DFT results

We ran r2SCAN+rVV10 on K3Pd2AuH7 [P2/m] and found that its difference between the highest and the lowest plasma frequency is 4.82 eV.

We ran r2SCAN+rVV10 on NiAlSi2 [R-3m] and found that its difference between the highest and the lowest plasma frequency is 4.91 eV.

When Ta3Au7Cd6 [P4/mmm] is calculated with derived from a sum over the Fermi surface (r2SCAN on LDA's structure, without spin-orbit coupling), the difference between the highest and the lowest plasma frequency is 3.80 eV.

When Hf4In3C2Cl2 [P-3m1] is calculated with r2SCAN+rVV10, the difference between the highest and the lowest plasma frequency is 4.07 eV.

We ran r2SCAN+rVV10 on Li7F [P-3m1] and found that its difference between the highest and the lowest plasma frequency is 6.39 eV.

When Zr4P3Te2 [R-3m] is calculated with r2SCAN+rVV10, the difference between the highest and the lowest plasma frequency is 0.83 eV.

When Mg3Al6Pb2C5 [P-3m1] is calculated with r2SCAN+rVV10, the difference between the highest and the lowest plasma frequency is 5.65 eV.

We ran r2SCAN+rVV10 on Li6Al5H5 [R-3m] and found that its difference between the highest and the lowest plasma frequency is 5.80 eV.

When Nd2SbTe3 [P4mm] is calculated with r2SCAN+rVV10, the difference between the highest and the lowest plasma frequency is 4.32 eV.

When BaIrN [P4/mmm] is calculated with r2SCAN+D3, the difference between the highest and the lowest plasma frequency is 7.15 eV.

When Lu4GeC2Sb [P-6m2] is calculated with r2SCAN+rVV10, the difference between the highest and the lowest plasma frequency is 5.36 eV.

When Sc6Nb2C5 [R-3m] is calculated with derived from a sum over the Fermi surface (r2SCAN on LDA's structure, without spin-orbit coupling), the difference between the highest and the lowest plasma frequency is 3.37 eV.

We ran r2SCAN+rVV10 on Sr2Ag2Te [P-3m1] and found that its difference between the highest and the lowest plasma frequency is 3.92 eV.

We ran r2SCAN+rVV10 on KCu4As2 [R-3m] and found that its difference between the highest and the lowest plasma frequency is 4.54 eV.